The silicon–hydrogen complex (Si<sub>Hf</sub>–H<sub>i</sub>) in monoclinic hafnia (net spin 0 μB at charge +1 and 1 μB at charge 0) was studied in HSE06 hybrid DFT (remark: one charge is never the lowest (negative U); one vibration describes it poorly; the host also self-traps holes; such barriers missed their lab check, and real ones can be far lower), where its classical h⁺ capture barrier (CCD curve crossing, q<sub>initial</sub> = 0) equals 1.01 eV.

Cobalt substituting for zirconium (CoZr) in monoclinic zirconium dioxide (space group #14) (charge -1, spin 2, about C1 symmetry, nucleus: Co with 5 O at 1.89 to 2.30 Å, part of the defect and with the most spin) was studied in HSE06 hybrid DFT (remark: transition-metal guests' couplings missed their lab check; the orbital term is left out, and may be large), where its isotropic hyperfine coupling constant of ⁵⁹Co equals -165 MHz and its axial hyperfine interaction constant b for Co-59 (A∥ = a + 2b) equals 46.0 MHz.

Within ωB97M-V/C-PCM//B3LYP-D4, the acid hydrolysis reaction of SiF<sub>3</sub>-OHf(OH)<sub>3</sub> with H<sub>3</sub>O⁺ (aqueous Si–O cleavage, Hf silicate cluster model) (3 further explicit waters, etchant at 1 mol/L, associative path) (remark: this method missed its lab check; includes the metal's uptake of water; the metal may hold too few waters; forms with a further bridge, which can be much lower, were left out) is found to have a free energy of the product complex with respect to the isolated reactants at 25 °C of -39.8 kJ/mol.

the reaction Ru(chd)(CO)3* → Ru(cyclo[CH2CHCHCHCHCH])(CO)3* + H* on Al/Ru-terminated RuAl(110) (chd: 1,3-cyclohexadiene) was studied in optB88-vdW//rev-vdW-DF2 (remark: the same calculation in rev-vdW-DF2 missed its lab check; the barrier may be far too high, as the path may not begin at the reactant's lowest pose), where its barrier height from the adsorbed reactant to the transition state equals 1.74 eV and its transition-state energy relative to the gas-phase reactant equals -1.80 eV.

vacancy-compensated La-doped Pca2₁ ZrO<sub>2</sub>, La on 6.25% of cation sites and vacancies on 1.56% of O sites ((111) film at +1% biaxial strain, one quasi-random Zr30La2O63 cell, uniform polarization reversal with oxygen crossing the cation planes, through Pbcm) was studied in HSE06 on r2SCAN+rVV10 geometries, where its calculated electronic band gap (at the transition state) equals 4.90 eV.

The magnesium–oxygen complex (MgGa–OAs) in zincblende gallium(III) arsenide (space group #216) (charge -2, Cs symmetry, local vibrational mode: the 2nd highest of 3, shared by the defect's O and Mg) was studied in r2SCAN meta-GGA, where its harmonic frequency equals 491 cm⁻¹, its harmonic vibrational frequency (64-site supercell, single k-point) equals 487 cm⁻¹, its harmonic frequency ω with the defect oxygen atom labeled as ¹⁸O instead of ¹⁶O equals 470 cm⁻¹ and its harmonic mode frequency ω (defect Mg as ²⁶Mg instead of ²⁴Mg) equals 487 cm⁻¹.

Within HSE06 hybrid DFT, cobalt substituting for gallium (CoGa) in β-gallium(III) oxide (space group #12) (on the Ga site with 6 O neighbours at a mean 2.00 Å, net spin 2 μB at charge 0 and 3 μB at charge -1, in a metastable form at charge 0) (remark: a lower electronic state was found; the host also self-traps holes; such energies were too low in their lab check) is found to have a vertical PL energy, valence band hole captured by the defect at q = -1 of 1.02 eV and an E<sub>opt</sub> (vertical), hole photoionization to the valence band from charge 0 of 3.40 eV.

the dissociation of adsorbed BH<sub>3</sub> into adsorbed BH<sub>2</sub> and H on F-precovered Mo(321) (10.8 F atoms per nm²) (1.11 nm² cell) was studied in optB88-vdW//rev-vdW-DF2 (remark: the same calculation in rev-vdW-DF2 missed its lab check on clean surfaces' barriers; the layer rearranges into a higher form than its reference, and a lower one may exist), where its barrier height from the adsorbed reactant to the transition state equals 0.32 eV.

SiH<sub>3</sub>N(CH<sub>3</sub>)<sub>2</sub> adsorbed on (100)-oriented, Co/Si-terminated CoSi after prior adsorption of 8.5 Cl atoms per nm² (1.17 nm² cell) was studied in optB88-vdW//rev-vdW-DF2 (remark: the same calculation in rev-vdW-DF2 missed its lab check on clean surfaces; the surface itself rearranges), where its E<sub>ad</sub> (negative = bound) equals -0.56 eV.

Within r2SCAN meta-GGA, germanium substituting for lanthanum (GeLa) in A-lanthana (net spin 0 μB at charge +1 and 1 μB at charge 0) (remark: one charge is never the lowest (negative U); such values missed their lab check) is found to have an energy released on relaxing charge state +1 from the equilibrium geometry of charge state 0 to its own of 1.85 eV, a dimensionless Huang–Rhys coupling constant S for the defect relaxing in charge state +1 from its charge 0 geometry of 55, an energy of the effective phonon mode at charge +1, 1D configuration coordinate for the +1/0 transition of 31 meV and an energy of the effective phonon mode at charge 0, 1D configuration coordinate for the +1/0 transition of 30 meV.

Within HSE06 on r2SCAN geometries, an O atom (bonded to 3 In and 1 Zn; to 3 In without the defect; 3.55 Å from the defect) at interstitial H (charge -1; as a hydroxyl; nearest metals In at 2.4 Å, Ga at 2.5 Å, In at 2.8 Å, In at 2.8 Å and In at 3.2 Å) in amorphous In-Ga-Zn-O (In:Ga:Zn = 2:1:1) (remark: such values missed their lab check; a learned potential made the glass; it may ionize in a larger cell; metals trap two of the electrons, and in HSE06 such forms are almost never as stable as charge +1; includes a lasting rearrangement of the glass) is found to have a ¹⁷O quadrupole coupling constant (C_Q) of 4.04 MHz.

Within r2SCAN meta-GGA, copper iodide (CuI) (space group #216) (in shear on (111) along [1-10], other stresses relaxed) (remark: this method missed its lab check; another distortion may set in much earlier) is found to have a theoretical shear strength at the first true-stress peak of 2.68 GPa and a τ<sub>ideal</sub>/G of 0.233.

an Bi atom occupying an Cu site in amorphous Cu<sub>50</sub>Ta<sub>50</sub> (mean over sites) was studied in PBEsol on r2SCAN geometries (remark: not checked against measurements; a learned potential made the glass; only 1 site gave a value; sites were chosen for an easy hop of the host's atom), where its impurity–vacancy binding energy with a neighboring V_Cu (positive values mean attraction) equals 0.13 eV and its activation barrier for a jump into an adjacent vacant Cu site equals 0.86 eV.

Within PBE0-D3(BJ)/SMD//B3LYP-D4, the aqueous cleavage of the Sc-N bond of ScCl2(H2O)-NHSc(OH)2(H2O) (a cluster model of ScN) by HF with H3O⁺ (3 further explicit waters, etchant at 1 mol/L, its parts already together, a path on which the metal first binds the new group) (remark: this method missed its lab check; a structure keeps a stray imaginary mode; rough, as its top isn't a saddle; the metal has fewer neighbors than in many solids, so may react far more easily than its film; the metal may hold too few waters; ωB97M-V's barriers on metals are below measured ones; forms with a further bridge, which can be much lower, were left out) is found to have a Δ‡G at 25 °C (greatest increase from the reactants or any preceding local minimum) of 65.2 kJ/mol and a common logarithm of the transition-state theory (TST) rate per bond per second with 1 molar pre-associated etchant at 25 °C of 1.4.

Within HSE06 ΔSCF on r2SCAN+rVV10 geometries, a Cl atom (bonded to Si, and to Al of the surface) of intact adsorbed SiHCl3 on amorphous Al2O3 with 7.2 F per nm² (coverage 0.90 per nm²) (remark: not checked against measurements; one small patch, and a learned potential made the glass; the surface is metastable, as it has a lower form; at best metastable, as a reacted form is lower) is found to have a Cl 2p3/2 core-electron binding energy shift (ΔCEBE) relative to Cl bound to Si in an isolated SiHCl<sub>3</sub> molecule of 0.43 eV.

Within r2SCAN+rVV10, Zn-Ge co-doped wurtzite GaN with 12.5% Zn and 12.5% Ge on the cation sites (stress-free, one quasi-random Ga36Zn6Ge6N48 cell) (remark: not checked against measurements) is found to have a k_t² of 1.4 %.